TiBiS$_2$ [P2/c, monoclinic] by DFT (r2SCAN) -> unscreened plasma frequency 4.78 eV, RMS Fermi velocity 5.89 ×10⁵ m/s, ρ$_{0λ}$ product 14.2 ×10⁻¹⁶ Ω m², smallest principal plasma frequency 3.96 eV, max. plasma freq. 5.17 eV, electrical resistivity times electron mean free path (ρ·λ) for transport along the best axis 12.6 ×10⁻¹⁶ Ω m²
Sm10Au3As8O10 [I4/m] by DFT (r2SCAN) -> unscreened plasma frequency 2.79 eV, RMS Fermi velocity 10.8 ×10⁵ m/s, ρ$_{0λ}$ product 68.6 ×10⁻¹⁶ Ω m², smallest principal plasma frequency 0.14 eV, max. plasma freq. 3.41 eV, electrical resistivity times electron mean free path (ρ·λ) for transport along the best axis 45.8 ×10⁻¹⁶ Ω m²